{"formula": "clean Mo(110)", "case": "reaction Mo(NMe2)4 → C8H23MoN4* + H* (by C-H scission; Mo(NMe2)4 = tetrakis(dimethylamido)molybdenum) at a full inhibitor layer of acetic acid (bound by AcOH → C2H3O* + O* + ½ H2; 3.9 per nm²), cell footprint 1.54 nm²", "xc": "r²SCAN+rVV10", "remark": "not checked against measurements; a product has no bond to the surface, and might desorb", "reaction energy with the products still adsorbed, referenced to the separated reactants [eV]": -0.53}
{"formula": "clean Ru(0001)", "case": "reaction MoOCl4 → MoOCl3* + Cl* (dissociative adsorption), cell cross-section 1.01 nm² parallel to the surface", "xc": "RPBE//r²SCAN+rVV10", "remark": "not checked against measurements; other bonds change too", "energy change on going from the separated reactants to the product [eV]": -2.80}
{"formula": "amorphous SiO2 with 4.1 OH per nm²", "case": "reaction O-H* + HfI4 → O-HfI3* + HI at a full inhibitor layer of bis(dimethylamino)dimethylsilane (bound by SiMe2(NMe2)2 + H* → SiC4H12N* + C2H7N; 2.1 per nm²), less one molecule per cell,, 1.45 nm² cell", "xc": "rev-vdW-DF2//r²SCAN+rVV10", "remark": "not checked against measurements; one patch of a glass that a learned potential made; the reference layer relaxed to a lower form; the slab has a lower form", "reaction energy with the products still adsorbed, referenced to the separated reactants [eV]": -0.22}
{"formula": "clean W(110)", "case": "reaction HfCp(NMe2)3 → C11H22HfN3* + H* (by C-H scission; HfCp(NMe2)3 = (cyclopentadienyl)tris(dimethylamido)hafnium) at a full inhibitor layer of benzenethiol (bound by PhSH → C6H5* + S* + ½ H2; 2.0 per nm²), cell footprint 1.48 nm²", "xc": "rev-vdW-DF2//r²SCAN+rVV10", "remark": "not checked against measurements; a product has no bond to the surface, and might desorb", "reaction energy with the products still adsorbed, referenced to the separated reactants [eV]": -0.47}
{"formula": "the reaction CH3C(CH)CH3* → CH3C(C)CH3* + H* on Rh(111)", "xc": "r²SCAN+rVV10//rev-vdW-DF2", "remark": "not checked against measurements; the slab's lower magnetic state isn't used", "ΔrE for separately adsorbed species [eV]": -0.55}
{"formula": "the reaction MoN(CO)3* → Mo(CO)3* + N* on Mo/N-terminated β-Mo2N(001)", "xc": "r²SCAN+rVV10//rev-vdW-DF2", "remark": "this method puts whole depositions too far uphill", "ΔrE for separately adsorbed species [eV]": -0.24}
{"formula": "Si0.5Ge0.5(100)-(2×1), with one Cl on each dimer atom", "case": "reaction Cl* + SiH2Cl2 → H* + SiHCl3, 1.22 nm² cell", "xc": "optB88-vdW//r²SCAN+rVV10", "remark": "not checked against measurements; one random arrangement of the alloy", "reaction energy with the products still adsorbed, referenced to the separated reactants [eV]": -0.62, "reaction energy to the fully separated products, referenced to the separated reactants [eV]": -0.20, "reaction energy for desorption of the gaseous product [eV]": 0.43}
{"formula": "amorphous Si3N4 film surface with NH2 and NH site densities of 4.3 and 4.3 nm⁻², respectively", "case": "reaction N-H* + Ru(cymene)(chd) → N-Ru(cymene)(chd·H)* (Ru(cymene)(chd) = (1,3-cyclohexadiene)(p-cymene)ruthenium) at a full inhibitor layer of acetylacetone (enol) (bound by Hacac + NH2* → C5H7O2* + NH3; 3.4 per nm²), less one molecule per cell,, cell footprint 1.16 nm²", "xc": "HSE06-D3(BJ)//r²SCAN+rVV10", "remark": "not checked against measurements; a spectator ligand has slipped on or left its metal; its edge-sharing tetrahedra may be unusually reactive; one patch of a glass that a learned potential made; other bonds change too; the slab has a lower form", "reaction energy with the products still adsorbed, referenced to the separated reactants [eV]": 0.73}
{"formula": "the reaction Ir(Cp)* + H* → Ir* + CpH* on Ir(211)", "xc": "r²SCAN+rVV10//rev-vdW-DF2", "remark": "this method puts whole depositions too far uphill", "ΔrE for separately adsorbed species [eV]": 0.32}
{"formula": "Al(CH3CH(CH2)CH3)Br(ad) dissociation to AlBr(ad) + CH3CH(CH2)CH3(ad) over Al3Ta(110) with Al termination", "xc": "RPBE//rev-vdW-DF2", "remark": "this method puts whole depositions too far uphill; the surface itself rearranges", "ΔrE for separately adsorbed species [eV]": 0.61}
{"formula": "porous methylated silica glass (SiCOH) containing two CH3 groups per three Si (modeled by Si27C18O45H54)", "case": "reaction Si-CH3 + H2O → Si-OH + CH4 of one molecule with one Si-CH3 bond, attack at the Si of one SiO3C1 unit, 1.84 Å bond picked for low saddle-point energy, leaving C attached to 3 H and 1 Si at 110°, 111° and 111° to this bond", "xc": "rev-vdW-DF2 on r²SCAN+rVV10 geometries", "remark": "the same calculation in r2SCAN+rVV10 missed its lab check on reaction energies; the glass is a bond-switching model; includes a lasting rearrangement of the glass", "ΔE_rxn (vs. free molecule + empty glass, by-product removed to the gas phase, negative = favourable) [eV]": -1.05}
{"formula": "reaction Mo(N(CH3)2)4* → Mo(CH3NCH2)(N(CH3)2)3* + H* on Si-terminated tetragonal MoSi2(112)", "xc": "optB88-vdW//rev-vdW-DF2", "remark": "this method puts whole depositions too far uphill", "ΔrE for separately adsorbed species [eV]": -1.72}
{"formula": "*CCCHCHCHO → *CHCHCHCC + *O over Cu(111)", "xc": "r²SCAN+rVV10//rev-vdW-DF2", "remark": "not checked against measurements", "ΔrE for separately adsorbed species [eV]": 0.26}
{"formula": "the reaction HCO* → CH* + O* on Al/Ir-terminated IrAl(110)", "xc": "RPBE//rev-vdW-DF2", "remark": "not checked against measurements", "ΔrE for separately adsorbed species [eV]": 0.22}
{"formula": "Ti(NH2)I2(ads) → Ti(NH)I2(ads) + H(ads) on TiN(100) with mixed N/Ti termination", "xc": "optB88-vdW//rev-vdW-DF2", "remark": "this method puts whole depositions too far uphill", "ΔrE for separately adsorbed species [eV]": 0.31}